Calculations on ordered Na0.5Li0.5NbO3 (space group No. 146) (2/2 SL) with DFT-HSE06 yield a calculated band gap of 4.65 eV.
With PBE+D3(BJ), we obtain for S2Se2SnTi (space group No. 156) (4/4 SL) a calculated band gap of 0.00 eV.
Calculations on In2AlGaSb2As2 (space group Pc) (2 + 2 superlattice) with DFT-PBEsol yield a calculated band gap of 0.00 eV.
Calculations on ordered InMg0.5Zn0.5SiN3 (space group No. 1) (2/2 SL) with DFT-PBEsol yield a calculated band gap of 1.84 eV.
Calculations on a sheet of Bi2MnTe4 (double layer, interlayer rotation 180°, Te–Te eclipsed across the interface) with r2SCAN+rVV10 yield a calculated band gap of 0.82 eV.
Calculations on a sheet of SSeZr with HSE06@PBE yield a calculated band gap of 1.52 eV.
Calculations on ordered SnS1.5Te0.5 (space group No. 5) with GW (G₀W₀@PBE) yield a calculated band gap of 2.48 eV.
With DFT (LDA), we obtain for Al4Ba (space group No. 139) a calculated band gap of 0.00 eV.